SevenNet-0 (machine-learned potential) run on CuInAl (F4̄3m) finished: enthalpy of formation = -0.02 eV per atom
rSCAN run on GeSi₃C₃Sn (Pm) (remark: doubtful: it includes the strain energy of another functional's geometry) finished: enthalpy of formation = 0.24 eV per atom
WC run on AlB₂N₃ (P3m1) (remark: doubtful: it includes the strain energy of another functional's geometry) finished: enthalpy of formation = -0.69 eV per atom
DFT-r2SCAN run on Ge₂Bi₂STe₄ (Cm) finished: enthalpy of formation = -0.10 eV per atom
MACE-MPA-0 (machine-learned potential) run on Au6InSn (P4/mmm) finished: enthalpy of formation = -0.06 eV per atom
DFT-PBE run on anticotunnite sodium monosulfide (remark: doubtful: it includes the strain energy of another functional's geometry) finished: enthalpy of formation = -1.04 eV per atom; vs experiment: Na2S (Fm-3m): formation enthalpy = -364.8 kJ/mol (298 K)
DFT (LDA) run on Sn₃ZnO₄ (P1̄) finished: enthalpy of formation = -1.44 eV per atom
DFT-PBEsol run on SiGa (I4̄m2) finished: enthalpy of formation = 0.20 eV per atom
MACE-MPA-0+D3(BJ) (machine-learned potential) run on ScNbO₄ (scandium orthoniobate) (P4̄m2) finished: enthalpy of formation = -3.10 eV per atom
MACE-MPA-0 (machine-learned potential) run on Mg₃Zn₅O₈ (Amm2) finished: enthalpy of formation = -2.00 eV per atom
MACE-MPA-0 (machine-learned potential) run on ScYO₃ (R3c) finished: enthalpy of formation = -3.67 eV per atom
DFT-PBE run on W₃MoO₁₂ (Pmmm) finished: enthalpy of formation = -2.08 eV per atom